Compound, Symmetry, Theory, Density [g/cm³], Energy above competing phases [meV/atom], Cohesive energy [eV/atom], States at Fermi level [per eV per atom]
trigonal barium lanthanum zinc silicide BaLaZn2Si2, "P-3m1, no. 164", DFT (r2SCAN), 5.20, -1, 3.64, 0.57